DFT results

Task: estimate the ωB97M-V//ωB97X-D3(BJ) result for the gas-phase dissociation InHEt → InH + C2H5 (remark: not checked against measurements).
Answer: BDE at 0 K 0.92 eV

Q: What does PBE0-D3(BJ)//ωB97X-D3(BJ) give for the gas-phase dissociation Ti(OMe)4(OH2) → Ti(OMe)4 + H2O (remark: not checked against measurements)?
A: The BDE at 0 K is 0.29 eV.